Simulation summary

Formula  System  Method  Remark  Solute segregation energy to the lowest-energy site from a substitutional site in bulk Cu (negative if bound) [eV]
Te at the fcc Cu Σ5 (210)[001] symmetric tilt GB  one solute atom per 0.86 nm²  DFT-PBEsol  the same calculation in r2SCAN missed its lab check  -1.04